Te-Sb glass (44 at.% Sb, balance Te) by r2SCAN+rVV10 (remark: a learned potential made the glass) => gravimetric density 5.899 g/cm3, Young's modulus 21.2 GPa, mean coordination 2.64, average distance between bonded atoms 2.898 Å, formation energy 0.0147 eV atom⁻¹
zirconium tantalum oxide glass (Zr0.53Ta0.47O2.235) by r2SCAN+rVV10 (remark: a learned potential made the glass) => gravimetric density 6.706 g/cm3, Young's modulus 110 GPa, mean cation coordination number 6.12, average distance between bonded atoms 2.062 Å, formation energy -3.34 eV atom⁻¹
Al-Ti-Zr-O glass (cation ratio Al:Ti:Zr = 79:13:8) by r2SCAN+rVV10 (remark: a learned potential made the glass) => gravimetric density 3.489 g/cm3, Young's modulus 157 GPa, mean cation coordination number 4.88, average distance between bonded atoms 1.862 Å, formation energy -3.27 eV atom⁻¹
Ge-Se-Ga glass (34 at.% Se and 19 at.% Ga, balance Ge) by r2SCAN+rVV10 (remark: a learned potential made the glass) => gravimetric density 4.984 g/cm3, Young's modulus 55.1 GPa, mean coordination 3.51, average distance between bonded atoms 2.474 Å, formation energy -0.171 eV atom⁻¹
Si3Se4S3 glass by r2SCAN+rVV10 (remark: a learned potential made the glass) => gravimetric density 2.711 g/cm3, Young's modulus 12.5 GPa, mean coordination 2.60, average distance between bonded atoms 2.225 Å, formation energy -0.454 eV atom⁻¹
Te-Ge-Sb glass (34 at.% Ge and 12 at.% Sb, balance Te) by r2SCAN+rVV10 (remark: a learned potential made the glass) => gravimetric density 5.617 g/cm3, Young's modulus 25.5 GPa, mean coordination 2.84, average distance between bonded atoms 2.765 Å, formation energy 0.0483 eV atom⁻¹
ZrHfAlMgON glass (12.4 at.% Zr, 11.2 at.% Hf, 10 at.% Al, 6.4 at.% Mg, 43.3 at.% O and 16.8 at.% N) by r2SCAN+rVV10 (remark: a learned potential made the glass) => gravimetric density 6.110 g/cm3, Young's modulus 145 GPa, mean cation coordination number 5.40, average distance between bonded atoms 2.065 Å, formation energy -2.87 eV atom⁻¹
aluminum hafnium yttrium strontium oxide glass (Al0.6Hf0.29Y0.06Sr0.05O1.62) by r2SCAN+rVV10 (remark: a learned potential made the glass) => gravimetric density 5.568 g/cm3, Young's modulus 145 GPa, mean cation coordination number 5.40, average distance between bonded atoms 2.006 Å, formation energy -3.44 eV atom⁻¹
ZrHfBaON glass (25.6 at.% Zr, 6.5 at.% Hf, 6.1 at.% Ba, 45.1 at.% O and 16.7 at.% N) by r2SCAN+rVV10 (remark: a learned potential made the glass) => gravimetric density 6.120 g/cm3, Young's modulus 110 GPa, mean cation coordination number 6.19, average distance between bonded atoms 2.268 Å, formation energy -3.04 eV atom⁻¹
aluminum strontium hafnium oxide glass (Al0.59Sr0.29Hf0.12O1.415) by r2SCAN+rVV10 (remark: a learned potential made the glass) => gravimetric density 4.393 g/cm3, Young's modulus 103 GPa, mean cation coordination number 5.24, average distance between bonded atoms 2.142 Å, formation energy -3.34 eV atom⁻¹
Si-P-Li-O glass (cation ratio Si:P:Li = 79:11:10) by r2SCAN+rVV10 (remark: a learned potential made the glass) => gravimetric density 2.255 g/cm3, Young's modulus 65.5 GPa, mean cation coordination number 4.01, average distance between bonded atoms 1.647 Å, formation energy -2.85 eV atom⁻¹
Al-Si-Hf-O glass (cation ratio Al:Si:Hf = 85:9:6) by r2SCAN+rVV10 (remark: a learned potential made the glass) => gravimetric density 3.588 g/cm3, Young's modulus 150 GPa, mean cation coordination number 4.67, average distance between bonded atoms 1.823 Å, formation energy -3.22 eV atom⁻¹
Si-Zr-Al-O glass (cation ratio Si:Zr:Al = 83:9:8) by r2SCAN+rVV10 (remark: a learned potential made the glass) => gravimetric density 2.382 g/cm3, Young's modulus 63.1 GPa, mean cation coordination number 4.11, average distance between bonded atoms 1.674 Å, formation energy -3.02 eV atom⁻¹
S-Te-Se-Sb glass (28 at.% Te, 22 at.% Se and 19 at.% Sb, balance S) by r2SCAN+rVV10 (remark: a learned potential made the glass) => gravimetric density 4.690 g/cm3, Young's modulus 19.5 GPa, average distance between bonded atoms 2.554 Å, formation energy -0.0296 eV atom⁻¹
hafnium silicon lanthanum oxide glass (Hf0.54Si0.35La0.11O1.945) by r2SCAN+rVV10 (remark: a learned potential made the glass) => gravimetric density 6.617 g/cm3, Young's modulus 106 GPa, mean cation coordination number 5.58, average distance between bonded atoms 2.052 Å, formation energy -3.45 eV atom⁻¹
S-Se-Ge glass (29 at.% Se and 12 at.% Ge, balance S) by r2SCAN+rVV10 (remark: a learned potential made the glass) => gravimetric density 2.903 g/cm3, Young's modulus 10.5 GPa, mean coordination 2.24, average distance between bonded atoms 2.215 Å, formation energy -0.0311 eV atom⁻¹
non-crystalline Fe-Co-B-C (21 at.% Co, 17 at.% B and 5 at.% C, balance Fe) by r2SCAN meta-GGA (remark: a learned potential made the glass) => gravimetric density 7.571 g/cm3, mean coordination 12.1, average distance between bonded atoms 2.446 Å, formation energy 0.0563 eV atom⁻¹
amorphous In44Zn30Hf20Sn6 oxide by r2SCAN+rVV10 (remark: a learned potential made the glass) => gravimetric density 7.142 g/cm3, Young's modulus 112 GPa, mean cation coordination number 5.40, average distance between bonded atoms 2.103 Å, formation energy -2.17 eV atom⁻¹
titanium aluminum zirconium germanium oxide glass (Ti0.58Al0.16Zr0.16Ge0.1O1.92) by r2SCAN+rVV10 (remark: a learned potential made the glass) => gravimetric density 4.178 g/cm3, Young's modulus 121 GPa, mean cation coordination number 5.49, average distance between bonded atoms 1.949 Å, formation energy -3.17 eV atom⁻¹
amorphous W45Si33Mo22 by r2SCAN meta-GGA (remark: a learned potential made the glass) => gravimetric density 12.50 g/cm3, mean coordination 12.3, average distance between bonded atoms 2.791 Å, formation energy 0.0644 eV atom⁻¹
germanium zinc oxide glass (Ge0.6Zn0.4O1.6) by r2SCAN+rVV10 (remark: a learned potential made the glass) => gravimetric density 4.737 g/cm3, Young's modulus 75.5 GPa, mean cation coordination number 4.41, average distance between bonded atoms 1.870 Å, formation energy -1.69 eV atom⁻¹
aluminum hafnium tantalum oxide glass (Al0.34Hf0.34Ta0.32O1.99) by r2SCAN+rVV10 (remark: a learned potential made the glass) => gravimetric density 7.083 g/cm3, Young's modulus 124 GPa, mean cation coordination number 5.51, average distance between bonded atoms 1.979 Å, formation energy -3.30 eV atom⁻¹
SiAlBaON glass (26.1 at.% Si, 9.3 at.% Al, 6.7 at.% Ba, 27.8 at.% O and 30.1 at.% N) by r2SCAN+rVV10 (remark: a learned potential made the glass) => gravimetric density 3.411 g/cm3, Young's modulus 122 GPa, mean cation coordination number 4.61, average distance between bonded atoms 2.044 Å, formation energy -2.06 eV atom⁻¹
HfLaON glass (27.9 at.% Hf, 7.4 at.% La, 60.1 at.% O and 4.5 at.% N) by r2SCAN+rVV10 (remark: a learned potential made the glass) => gravimetric density 8.576 g/cm3, Young's modulus 130 GPa, mean cation coordination number 6.33, average distance between bonded atoms 2.197 Å, formation energy -3.60 eV atom⁻¹
hafnium zirconium tantalum oxide glass (Hf0.37Zr0.37Ta0.26O2.13) by r2SCAN+rVV10 (remark: a learned potential made the glass) => gravimetric density 7.630 g/cm3, Young's modulus 125 GPa, mean cation coordination number 6.35, average distance between bonded atoms 2.091 Å, formation energy -3.50 eV atom⁻¹
AlBaSiSrON glass (23 at.% Al, 10.6 at.% Ba, 6.8 at.% Si, 2.1 at.% Sr, 50.5 at.% O and 6.9 at.% N) by r2SCAN+rVV10 (remark: a learned potential made the glass) => gravimetric density 3.730 g/cm3, Young's modulus 76.8 GPa, mean cation coordination number 5.04, average distance between bonded atoms 2.215 Å, formation energy -2.97 eV atom⁻¹
amorphous Zr54Ni21Cu17Si8 by r2SCAN meta-GGA (remark: a learned potential made the glass) => gravimetric density 7.003 g/cm3, mean coordination 12.1, average distance between bonded atoms 2.926 Å, formation energy -0.270 eV atom⁻¹
amorphous Al-Zr-La-Ti-O (cation ratio Al:Zr:La:Ti = 56:17:16:11) by r2SCAN+rVV10 (remark: a learned potential made the glass) => gravimetric density 4.379 g/cm3, Young's modulus 131 GPa, mean cation coordination number 5.48, average distance between bonded atoms 2.046 Å, formation energy -3.42 eV atom⁻¹
Se-Ge glass (24 at.% Ge, balance Se) by a learned potential => specific mass 3.910 g/cm3, number density 30.41 atoms/nm³, mean coordination number ⟨r⟩ 2.485
amorphous Hf50La25Te25 oxide by r2SCAN+rVV10 (remark: a learned potential made the glass) => gravimetric density 7.259 g/cm3, Young's modulus 81.6 GPa, mean cation coordination number 5.88, average distance between bonded atoms 2.204 Å, formation energy -3.07 eV atom⁻¹
amorphous Ti57Co30Ta13 by r2SCAN meta-GGA (remark: a learned potential made the glass) => gravimetric density 7.576 g/cm3, mean coordination 12.5, average distance between bonded atoms 2.790 Å, formation energy -0.0550 eV atom⁻¹
Se-Ge-Ga glass (40 at.% Ge and 12 at.% Ga, balance Se) by a learned potential => specific mass 4.733 g/cm3, number density 37.84 atoms/nm³, mean coordination number ⟨r⟩ 3.192